DFT results

Task: estimate the PET-MAD, anharmonic (SCPH), on a structure that the potential relaxed and DFT didn't result for rhombohedral LaGa₃B₄O₁₂ (R32) (temperature: 300).
Answer: σ^A (300 K, SCPH, MLIP, no zero-point motion) 0.19

Q: What does PET-OMat, anharmonic (SCPH), on a structure that the potential relaxed and DFT didn't give for chalcopyrite CuGaS2 (I-42d) (temperature: 300)?
A: The σ^A (300 K, SCPH, MLIP, no zero-point motion) is 0.26.